Simulation summary

At the PBEsol level, Sb on the Si site in ordered Ge0.5Si0.5O2 in Cmmm (1 in every 4 substituted) (remark: doubtful: it includes the strain energy of another functional's geometry) shows a substitution energy E_sub of 6.0 eV.

According to PBE+D3(BJ), a nanosheet of Zr2SnPtS8 in C2/m (2-layer-thick film) has a cleavage energy of 0.4 J m-2.

According to MACE-MPA-0 (machine-learned potential), Ta4Nb4SiCN4 in C222 has a formation enthalpy of -0.6 eV per atom.

At the PBE level, a neutral Li interstitial in KSn2Cl5 in Fmmm (32-atom cell, from the pure elements) shows an E_form of -0.8 eV.